Simulation summary

Task: estimate the HSE06//r²SCAN+rVV10 result for 4H-SiC(0001), with one H on each top Si atom, after replacing 9.2 H per nm² by Br (0.98 nm² cell) (remark: a rebuilt layer, which a real surface needn't reach; on the hexagonally stacked one of this polytype's two terraces; r2SCAN+rVV10 missed its lab check on level shifts).
Answer: ΔE_vac vs. the unmodified surface (referenced to the potential deep in the slab) 0.37 eV